{"compound": "W4S6TeSe", "space_group": "Pm", "method": "r²SCAN+rVV10", "calculated electronic band gap [eV]": 0.7}
{"compound": "InTa3Bi5", "space_group": "P6/mmm", "system": "-2% biaxial strain in the (10-10) plane", "method": "GGA-PBEsol", "calculated electronic band gap [eV]": 0.0}
{"compound": "Rb3CoH6", "space_group": "Fm-3m", "method": "MS2", "calculated electronic band gap [eV]": 3.1}
{"compound": "LaCuCoP2", "space_group": "I-4m2", "method": "HSE06 hybrid DFT", "calculated electronic band gap [eV]": 0.0}
{"compound": "C4H5N3O5", "space_group": "P-1", "system": "-3.6% biaxial strain in the (001) plane", "method": "DSH", "calculated electronic band gap [eV]": 5.4}
{"compound": "sodium tin tribromide", "space_group": "P1", "system": "Cm order with 14% unlike pairs", "method": "B1WC", "calculated electronic band gap [eV]": 3.6}
{"compound": "Bi2Al3P3S3", "space_group": "Pmm2", "method": "HSE06 hybrid DFT", "calculated electronic band gap [eV]": 0.3}
{"compound": "discandium carbide", "space_group": "P-3m1", "system": "-1.5% biaxial strain in the (0001) plane", "method": "HSE06 hybrid DFT", "calculated electronic band gap [eV]": 0.0}